Mn2Er (space group P63/mmc) was studied in r2SCAN meta-GGA (remark: metallic, and in good metals electrons carry most of the heat), where its B/G equals 1.29, its longitudinal wave speed c_L equals 3.85 km s⁻¹, its speed of sound (transverse waves) equals 2.38 km s⁻¹, its average elastic wave velocity v_m equals 2.63 km s⁻¹, its Debye temperature θ_D equals 291 K and its amorphous limit of the lattice thermal conductivity equals 0.66 W m-1 K-1.
LaSiP3 (space group P21/c) was studied in r2SCAN meta-GGA, where its effective electron mass at 41° to the a* axis equals 0.28 m0, its electron effective mass at 41° from the c axis equals 0.91 m0 and its electron effective mass along [010] equals 0.91 m0.
BeAgPO4 (space group I-4) was studied in HSE06 hybrid DFT, where its calculated minimum direct band gap equals 5.12 eV and its calculated band gap with SOC equals 4.49 eV.
Within r2SCAN meta-GGA, Sn2PtNiTi2 (space group Pm) is found to have a hole effective mass along the b axis of 1.2 m0, an effective hole mass parallel to a of 1.5 m0 and a m_h* (⊥ ab plane) of 9.4 m0.